{"compound": "AmBi2O4I", "space_group": "P4/mmm, no. 123", "method": "r²SCAN", "ΔEf [eV atom⁻¹]": -1.90}
{"compound": "Zr5Pb3Si", "space_group": "P63/mcm", "method": "r²SCAN", "ΔEf [eV atom⁻¹]": -0.57}
{"compound": "MoBaF7", "space_group": "P21/c, no. 14", "method": "r2SCAN+U", "ΔEf [eV atom⁻¹]": -3.15}
{"compound": "C32H28Co3N6O10", "space_group": "P-1, no. 2", "method": "r2SCAN+rVV10", "ΔEf [eV atom⁻¹]": -0.32}
{"compound": "V3Mg4LiO12", "space_group": "I-42d, no. 122", "method": "r²SCAN", "ΔEf [eV atom⁻¹]": -2.80}
{"compound": "AgTe2F9", "space_group": "P-1, no. 2", "method": "r²SCAN", "ΔEf [eV atom⁻¹]": -2.08}
{"compound": "CuZnAl", "space_group": "Imm2", "method": "r²SCAN", "ΔEf [eV atom⁻¹]": -0.08}
{"compound": "Tl2SrThCl8", "space_group": "Pmmm", "method": "r2SCAN+rVV10", "ΔEf [eV atom⁻¹]": -2.18}
{"compound": "Pt6Sr2BP", "space_group": "R-3m, no. 166", "method": "r²SCAN", "ΔEf [eV atom⁻¹]": -0.79}
{"compound": "BaRb2O2", "space_group": "P21/c, no. 14", "method": "r2SCAN+rVV10", "ΔEf [eV atom⁻¹]": -1.77}
{"compound": "AlCuFe2", "space_group": "I4/mmm, no. 139", "method": "r²SCAN", "ΔEf [eV atom⁻¹]": -0.14}
{"compound": "ZnFe3V2", "space_group": "P4/mmm, no. 123", "method": "r²SCAN", "ΔEf [eV atom⁻¹]": -0.01}
{"compound": "Np2BaN4", "space_group": "Fd-3m, no. 227", "method": "r²SCAN", "ΔEf [eV atom⁻¹]": -1.36}
{"compound": "OsTlNaCl6", "space_group": "C2, no. 5", "method": "r2SCAN+rVV10", "ΔEf [eV atom⁻¹]": -1.10}
{"compound": "Zr2Br3Cl3", "space_group": "P-62m, no. 189", "method": "r2SCAN+rVV10", "ΔEf [eV atom⁻¹]": -1.84}
{"compound": "Pd4Mg2La3", "space_group": "C2/m, no. 12", "method": "r²SCAN", "ΔEf [eV atom⁻¹]": -0.71}